First-principles data

[r²SCAN+rVV10] bare tungsten(110), tetrakis(dimethylamido)hafnium adsorbed on a full inhibitor layer of trichloro(propyl)silane (bound by Si(nPr)Cl3 → SiC3H7* + 3 Cl*; 1.3 per nm²), less one molecule per cell,, simulation cell cross-section 1.48 nm² (remark: the inhibitors move aside, over an unknown barrier): shortest adsorbate–surface Hf–W distance (Hf of the adsorbate, W of the surface) = 2.96 Å, precursor Hf height relative to the top of the undisturbed layer (highest heavy atom) = -1.6 Å, net Bader charge of the adsorbed molecule = -0.30 e